Calculated properties

We ran PBEsol + SOC on Ta2Nb3Mo2 (R-3m) and found that its superconducting critical temperature T_c at μ* = 0.10 is 4.0 K and its superconducting critical temperature T_c at μ* = 0.16 is 1.6 K.
We ran r²SCAN on YNi4In (F-43m) and found that its electrical resistivity at 300 K is 25.0 micro-ohm cm.
When free carriers (electrons) in anti-bixbyite Be3N2 is calculated with HSE06 + SOC, the Seebeck coefficient α for a doping density of 1e+18/cm³ at 300 K is -424 uV/K, the Seebeck coefficient α for a doping density of 1e+19/cm³ at 300 K is -232 uV/K and the Seebeck coefficient α for a doping density of 1e+20/cm³ at 300 K is -80 uV/K.
We ran r2SCAN + SOC on HfTi2Pd4Sb4 (I-42m) (remark: The undoped crystal's own electrons and holes change the coefficient by 10 μV/K or more up to 10¹⁸ per cm³ at 600 K and up to 10¹⁹ at 900 K, and the second set's often at heavier doping and lower temperature too. Those values hang on the gap, and on giving electrons and holes the same relaxation time) and found that its undoped thermopower at 600 K with ∇T along a is 258 uV/K, its undoped thermopower at 900 K with ∇T along a is 152 uV/K, its Seebeck coefficient S_c of the undoped material at 600 K is -116 uV/K and its Seebeck coefficient S_c of the undoped material at 900 K is -55 uV/K.
We ran r²SCAN on ThGeS (I4/mmm) and found that its theoretical E_gap with SO coupling is 0.00 eV.
When In6Se3S2 (R-3m) (calculated at 300 K) is calculated with r2SCAN+rVV10 (remark: metallic, and in good metals electrons carry most of the heat; the lattice part leaves out scattering by electrons, so may be too high), the lattice thermal conductivity is 0.67 W/m·K, the isotopically pure lattice thermal conductivity is 0.67 W/m·K, the lattice thermal conductivity κ_L for 100 nm grains is 0.63 W/m·K, the phononic thermal diffusivity is 0.42 mm²/s, the volumetric heat capacity at constant volume is 1.60 MJ/(m³ K) and the mode-heat-capacity-weighted average anharmonic linewidth as a percentage of frequency is 7.1.
We ran HSE06 + SOC on free carriers (electrons) in cristobalite-like GeSe2 (I-42d) and found that its maximum S²σ/τ at 600 K for abs(S) ≥ 100 μV/K is 20 ×10¹⁰ W/(m K² s).
When LaMg2VN4 (Pmn2_1) is calculated with r²SCAN, the shortest V–N distance is 1.80 Å, the shortest Mg–N distance is 2.07 Å and the shortest La–N distance is 2.38 Å.
We ran HSE06 on NiCrO4 (Cmcm) and found that its optical dielectric constant is 4.51, its refractive index is 2.12, its optical anisotropy Δn is 0.191, its reflectance R (hν < E_g) is 0.129 and its electronic polarizability α_e is 8.91 Å³ per formula unit.
When free carriers (electrons) in Ba6ZrS8 (Fm-3m) is calculated with r2SCAN + SOC, the Seebeck coefficient α for a doping density of 1e+18/cm³ at 300 K is -550 uV/K, the Seebeck coefficient α for a doping density of 1e+19/cm³ at 300 K is -354 uV/K, the Seebeck coefficient α for a doping density of 1e+20/cm³ at 300 K is -170 uV/K and the Seebeck coefficient α for a doping density of 1e+21/cm³ at 300 K is -47 uV/K.
We ran HSE06 + SOC on free carriers (electrons) in Sr2SnBiP (P2_1/m) and found that its Seebeck coefficient α for a doping density of 1e+18/cm³ at 900 K is -236 uV/K, its Seebeck coefficient α for a doping density of 1e+19/cm³ at 900 K is -249 uV/K and its Seebeck coefficient α for a doping density of 1e+20/cm³ at 900 K is -128 uV/K.
We ran r²SCAN on Ca5N2Se2 (C2/m) and found that its mean Ca on-site force constant is 100 N/m, its mean N on-site force constant is 104 N/m and its mean Se on-site force constant is 94 N/m.